Formula  Symmetry  System  Method  Remark  Result
Si dangling bond backed by three C near the nitrided SiO2/4H-SiC interface on the polar faces  -  0.7 Å into the 4H-SiC from interface 1, the Si face, (0001), of 4H-SiC against nitrided SiO2, total charge 0, reaction: Si• + H2 → Si-H + H  RPBE  one path at one site in one model; a doubtful saddle; no saddle lies above both ends; the same calculation in HSE06 missed its lab check  saddle-point energy relative to the neutral dangling bond and H2 at infinite separation 1.20 eV
indium-doped Al0.67Sc0.33N, hexagonal BN-like polymorph with planarity enforced, 2.08% cation-site doping  -  fully relaxed, single Al31Sc16InN48 SQS  HSE06 on r2SCAN+rVV10 geometries  not checked against measurements  energy above the wurtzite phase 78.1 meV per formula unit
clean (001) surface of C54-type TiSi2  -  tricarbonyl(trimethylenemethane)ruthenium adsorbed on a full inhibitor layer of 3-hexyne (bound by hexyne → C6H9* + H*; 2.6 per nm²), less one molecule per cell,, surface cell area 1.57 nm², p = 10 Pa  transition-state theory on rev-vdW-DF2//r2SCAN+rVV10  not checked against measurements; the slab has a lower form; with estimated vibrations  base-10 logarithm of the equilibrium fractional coverage of the intact adsorbate at 250 °C, without reactions -6.7
SiH3CH3 on CsCl-structured RuSi(110), mixed Ru/Si termination  -  -  rev-vdW-DF2  -  ΔZPVE on adsorption -0.01 eV; adsorbate net charge from Bader charge analysis 0.10 e; work-function difference between the surface with and without the adsorbate, one adsorbate per 0.97 nm² -0.47 eV; highest unscaled harmonic adsorbate frequency ω_max 3020 cm⁻¹
β-gallium oxide  C2/m, no. 12  carbon-nitrogen pair (C_O–N_O), charge +1, on the O site with 3 Ga at 1.84 to 1.94 Å, atom: N with 1 C at 1.30 Å and 2 Ga at 1.93 to 2.08 Å, part of the defect  PBEsol ΔSCF on r2SCAN geometries  such values missed their lab check  N 1s binding energy minus that of nitrogen substituting for oxygen in charge state -1 2.66 eV
cubic rhodium aluminide  Pm-3m, no. 221  randomly distributed H interstitials, c = 11.8/100 per lattice site, no phonons, direction-averaged  LDA + Kubo-Greenwood on PBEsol geometries  not checked against measurements  residual resistivity ρ_0 45.4 uOhm cm; ρ_res/c (c = defect concentration) 3.8 μΩ cm per % of sites
zinc-blende aluminum phosphide  -  substitutional titanium on the aluminum site, defect charge of +1  r²SCAN  -  onsite force constant Φ_ii of the titanium atom along any direction 13.7 eV/Å²
initially bare RuAl(110), after adsorbing 1.0 N per nm²  -  reaction N(g) → N(surface), 1.00 nm² cell  RPBE//r2SCAN+rVV10  r2SCAN+rVV10 missed its lab check; r2SCAN+rVV10's magnetism here may be an artefact  mean ΔE_rxn from zero up to this coverage -5.47 eV